First-principles data

(101̄1) Sc₂MgO surface (R3̄m) by GGA-PBEsol -> surface energy per unit area 1.3 J m-2
AgZnInSe₃ (Cm) by HSE -> calculated direct band gap 0.92 eV, calculated SOC-corrected band gap 0.90 eV, density ρ 5.49 g/cm³, E_hull (compound itself excluded from the hull) 19 meV atom⁻¹
ZrVC₂ (R3̄m) by r²SCAN -> shear modulus of elasticity 188 GPa, E-modulus 456 GPa
Ba₃CoN₃ (P6₃/m), spin polarization neglected by r²SCAN -> density ρ 5.59 g/cm³, cohesive energy per atom 4.15 eV/atom, electronic density of states at the Fermi level N(E_F) 0.809 per eV per atom
HfRuSi (Ima2), (231) surface by r²SCAN -> surface energy per unit area 2.2 J m-2
La₂Si (I4/mmm) by r²SCAN -> magnetic moment 0.0 μB/atom
TlBiO₃ (Pnma) by G0W0@r2SCAN (with r2SCAN's spin-orbit coupling added) -> calculated lowest direct G₀W₀ quasiparticle gap including SOC 1.87 eV, smallest vertical gap minus band gap by single-shot GW including spin-orbit effects 0.13 eV
Ce₂NBr (P6₃/mmc) by r²SCAN -> maximum local magnetic moment 0.90 μ_B, net magnetization 0.00 T, modulus of the electron spin polarization P(E_F) 0.00 %, FM stabilisation energy against the most favourable competing order -11 meV per magnetic atom
GaGeTe (R-3m) by r²SCAN -> mean atomic volume 29 Å³ per atom
ZrNbNi₆ (P6̄m2), species: N2 by r²SCAN -> exothermicity of the N₂ uptake reaction 4.43 eV per molecule, first-step N₂ uptake by mass 1.0 %
Sr₇Mn₄InSb₄O₂₄ (P1) by HSE -> density ρ 6.05 g/cm³, E_hull (compound itself excluded from the hull) 52 meV atom⁻¹
Lu₂CdSe₄ (Fd3̄m) by DD-r2SCANH with spin-orbit coupling -> DD-r2SCANH minimum direct gap minus fundamental gap 0.00 eV
MgPd₄Au₄ (I4/mmm) by r²SCAN -> elongation of the equilibrium morphology 1, flatness of the equilibrium crystal shape 1.001, area-weighted mean surface energy from the Wulff construction 1.26 J m-2, E_form (5 nm NP) -0.136 eV/atom, sphericity Ψ of the equilibrium particle shape 0.93
Tb₃AlC (Pm3̄m) by r²SCAN -> enthalpy of formation -0.5 eV/atom
Fe₄Co₅ (I4/mmm) by r²SCAN -> compression modulus 197 GPa
VNi₄Zn₃ (I4/mmm) by r2SCAN, from the Fermi surface -> directionally averaged Drude plasma energy 3.42 eV